| Crystal | Symmetry | System | Functional | Remark | Formation energy per atom [eV/atom] | observed |
|---|---|---|---|---|---|---|
| Co₂Ni₂InSb | P-6m2, no. 187 | - | SevenNet-0 (machine-learned potential) | not the ground state | 0.04 | - |
| ordered Mg₀.₅Zn₀.₅O | Pna2₁, no. 33 | - | BEEF-vdW | doubtful: it includes the strain energy of another functional's geometry | -2.12 | - |
| Hf₂NiAg₃ | P4mm, no. 99 | - | LDA | doubtful: it includes the strain energy of another functional's geometry | -0.18 | - |
| Sc2GeTe4 | P-1 | - | HSE | doubtful: it includes the strain energy of another functional's geometry | -1.03 | - |
| ZrPtSe₂Te₂ | Cm, no. 8 | - | r²SCAN | doubtful: it includes the strain energy of another functional's geometry | -0.84 | - |
| Ba3Sr4 | I4/mmm | - | GGA-PBEsol | - | 0.00 | - |
| barium diselenite (BaSe₂O₅) | C2/c, no. 15 | ultrathin sheet, 1 layer | r2SCAN+D3(BJ) | - | -1.51 | - |
| α-lithium magnesium nitride | F-43m, no. 216 | - | WC | - | -0.85 | - |
| InGeGaTe3 | P3m1 | - | WC | doubtful: it includes the strain energy of another functional's geometry | -0.21 | - |
| barium indate (Ba₂In₂O₅) | P4/mmm, no. 123 | - | BLYP | doubtful: it includes the strain energy of another functional's geometry | -2.07 | - |
| LaCdIn₂Al₄ | P4/mmm, no. 123 | - | HSE | doubtful: it includes the strain energy of another functional's geometry | -0.12 | - |
| Pd₂Cu₂Sn | C2/m, no. 12 | - | MACE-MPA-0 (machine-learned potential) | - | -0.27 | - |
| SrPb₂C₃O₉ | C2, no. 5 | - | HSE | - | -1.73 | - |
| Sr₃NiAg | C2/m, no. 12 | - | MACE-MPA-0 (machine-learned potential) | - | -0.14 | - |
| Mg₂CdHgSe₄ | P3m1, no. 156 | - | r²SCAN | - | -0.98 | - |
| CsRbNiBi₂ | Cmcm, no. 63 | - | PET-OMat-S+D3(BJ) (machine-learned potential) | - | -0.17 | - |
| Ti₂CoNiSi₂ | Pmc2₁, no. 26 | - | GGA-PBEsol | - | -0.89 | - |
| AlGaTe2 | Cm | - | r2SCAN+rVV10 | - | -0.44 | - |
| Mg₂CdZnO₄ | P3m1, no. 156 | - | HSE | - | -1.96 | - |
| LaY₃Ru₄Pb₄Si₄ | Cm, no. 8 | - | GGA-PBEsol | - | -0.65 | - |
| chalcopyrite zinc germanium arsenide | - | - | LDA | - | -0.07 | formation enthalpy -73.2 kJ/mol |
| AgCuGa₂Te₂Se₂ | C2, no. 5 | - | GGA-PBEsol | - | -0.31 | - |
| CaRuRhC₂ | I-4m2, no. 119 | - | HSE | doubtful: it includes the strain energy of another functional's geometry | 0.05 | - |
| CsKHgTe | P4₂22, no. 93 | - | MACE-MPA-0 (machine-learned potential) | - | -0.77 | - |